formula & symmetry & theory & ΔHf [eV atom⁻¹] \\
\hline
tetragonal Ba2SrInO & P4/mmm, #123 & r2SCAN & -1.41 \\
Cd3S2Te & Cc & r2SCAN & -0.70 \\